Simulation summary

When the (100) surface of BiCoO3 (Pnma) (10.9 Å film) is calculated with r2SCAN+rVV10, the VBM depth below vacuum is 5.13 eV.